| Compound | Space group | Case | Functional | Calculated part of the energy gap Eg taken up by surface states [eV] | Calculated in-gap extent of occupied surface states above the bulk VBM [eV] | Calculated energy depth to which empty surface states extend into the bandgap [eV] |
|---|---|---|---|---|---|---|
| CaGaB3O7 | Cmme | face: (2 0 1), atoms: as cut | a search for surface states (r2SCAN) | 3.10 | 0.30 | 2.80 |
| Cu3Ga3Si5P8S4 | I-4 | - | a search for surface states (r2SCAN) | 0.00 | 0.00 | 0.00 |